DFT results

GGA-PBEsol predicts that Al3 Co2 Fe4 Si3 (Imm2) has a bulk modulus of 234 GPa.

r²SCAN predicts that As2 Au3 K1 Na2 (R-3m) has a hole mass (harmonic mean over directions) of 0.172 m_e.